Q: What does r²SCAN + spin-orbit coupling give for BiInSe3 (space group Cmc21) (remark: The undoped crystal's own electrons and holes change the coefficient by 10 μV/K or more up to 10¹⁸ per cm³ at 900 K, and the second set's often at heavier doping and lower temperature too. Those values hang on the gap, and on giving electrons and holes the same relaxation time. r2SCAN usually makes a gap too narrow. HSE06 gives these bands a gap of 1.15 eV)?
A: The undoped Seebeck coefficient (600 K) is -306 μV/K and the undoped Seebeck coefficient (900 K) is -204 μV/K.

Task: estimate the r²SCAN + spin-orbit coupling result for holes in Y2ZrO5 (space group Pnma).
Answer: highest power factor over relaxation time (300 K) 9.9 ×10¹⁰ W/(m K² s), highest power factor over relaxation time (600 K) 23 ×10¹⁰ W/(m K² s) and highest power factor over relaxation time (900 K) 29 ×10¹⁰ W/(m K² s)

Task: estimate the r2SCAN meta-GGA result for Rb2Bi2(SeO3)3F2 (space group Cm, no. 8) (remark: signs depend on the cell's orientation).
Answer: piezoelectric stress coefficient (e11) -0.71 C/m², piezoelectric stress coefficient (e12) -0.77 C/m², piezoelectric stress coefficient (e13) -0.25 C/m², piezoelectric stress coefficient (e15) -0.01 C/m², piezoelectric stress coefficient (e24) 0.07 C/m² and piezoelectric stress coefficient (e26) -2.17 C/m²

Task: estimate the r2SCAN meta-GGA result for HgCd7Te8 (space group F-43m).
Answer: band edge's slope at 300 K (conduction edge at a fixed lattice) -0.05 meV/K, band edge's zero point shift (conduction edge at a fixed lattice) -13 meV and band edge's shift at 300 K (conduction edge at a fixed lattice) -25 meV

Task: estimate the r²SCAN+rVV10 result for ordered Sr0.375Ca0.625Te (space group R-3m, no. 166) (600 K).
Answer: frequency below which heat is carried in 100 nm grains (50%) 54 cm-1 and frequency below which heat is carried in 100 nm grains (90%) 96 cm-1

Q: What does r2SCAN meta-GGA give for LiAlP2S6 (space group C2/c)?
A: The Frohlich mass (hole) is 2.0 m_e and the Frohlich mass (electron) is 1.3 m_e.

Q: What does r2SCAN meta-GGA give for potassium metastannate (K2SnO3) (space group Pnma, no. 62)?
A: The mean on site force constant (K) is 44 N/m, the mean on site force constant (Sn) is 449 N/m and the mean on site force constant (O) is 171 N/m.

Q: What does HSE06 + spin-orbit coupling give for conduction electrons in Sr7Zr(BO3)6 (space group R-3, no. 148)?
A: The Seebeck coefficient at 900 K (doping 1e+18 per cm³) is -696 μV/K, the Seebeck coefficient at 900 K (doping 1e+19 per cm³) is -498 μV/K, the Seebeck coefficient at 900 K (doping 1e+20 per cm³) is -301 μV/K and the Seebeck coefficient at 900 K (doping 1e+21 per cm³) is -116 μV/K.

Task: estimate the r²SCAN+rVV10 result for CrAsS3 (space group Pnma, no. 62) (600 K).
Answer: lattice thermal conductivity (a) 1.2 W/(m K), lattice thermal conductivity (b) 7.3 W/(m K) and lattice thermal conductivity (c) 0.83 W/(m K)

Q: What does r2SCAN meta-GGA give for Cu3Sn4O12 (space group Im-3, no. 204) (remark: has imaginary modes; may be too low, without LO-TO splitting)?
A: The highest phonon frequency is 696 cm-1.

Q: What does HSE06 + spin-orbit coupling give for holes in KSCN (space group Pbcm)?
A: The Seebeck coefficient at 300 K (doping 1e+18 per cm³) is 627 μV/K, the Seebeck coefficient at 300 K (doping 1e+19 per cm³) is 429 μV/K, the Seebeck coefficient at 300 K (doping 1e+20 per cm³) is 236 μV/K and the Seebeck coefficient at 300 K (doping 1e+21 per cm³) is 76 μV/K.

Q: What does r2SCAN meta-GGA give for La2Zr2O7 (space group Cmc21) (remark: without LO-TO splitting)?
A: The highest zone-center phonon is 763 cm⁻¹.

Task: estimate the r2SCAN meta-GGA result for KPrSiS4 (space group P2_1, no. 4).
Answer: powder d 1.57 pm/V, largest d with pump and harmonic polarised alike 2.06 pm/V and Miller ratio 0.040 pm/V

Task: estimate the r2SCAN meta-GGA result for Sr3GdRhO6 (space group R-3c, no. 167).
Answer: rms displacement along one axis at 298 K (Sr) 0.075 Å, rms displacement along one axis at 298 K (Gd) 0.064 Å, rms displacement along one axis at 298 K (Rh) 0.056 Å and rms displacement along one axis at 298 K (O) 0.082 Å

Q: What does r2SCAN meta-GGA give for Sr6Bi2O11 (space group P1, no. 1) (remark: signs depend on the cell's orientation)?
A: The piezoelectric stress coefficient (e11) is 0.00 C/m², the piezoelectric stress coefficient (e12) is -0.02 C/m², the piezoelectric stress coefficient (e13) is 0.01 C/m², the piezoelectric stress coefficient (e14) is -0.08 C/m², the piezoelectric stress coefficient (e15) is 0.00 C/m² and the piezoelectric stress coefficient (e16) is -0.09 C/m².

Task: estimate the r²SCAN+U result for Mg2NiWO6 (space group R3, no. 146) (600 K).
Answer: frequency below which heat is carried (50%) 61 cm-1 and frequency below which heat is carried (90%) 137 cm-1